First-principles data

[DFT (PBEsol)] Si(001)-2×1 with all other surface sites capped by H, band of the symmetric Ge-H stretch of GeH3 bonded to Ge (2 modes per cell) at the reacting site after the step Ge2H6(g) → GeH3* + GeH3* (at the two atoms of one dimer (bare Ge and bare Ge)), lateral cell size 2.4 nm² (remark: the product may have lower forms): mean length of the stretching bonds = 1.536 Å